Simulation summary

Q: What does r²SCAN give for cation-codoped polar orthorhombic ZrO2 containing Y (6.25% of cation sites) and Mo (3.12% of cation sites) (zero external stress, one Zr29Y2MoO64 SQS supercell, one domain, index 1 for the long axis and 3 for the polar axis, pointing along P relative to fluorite) (remark: not checked against measurements)?
A: The elastic constant C44 is 81 GPa, the elastic constant C55 is 71 GPa and the elastic constant C66 is 111 GPa.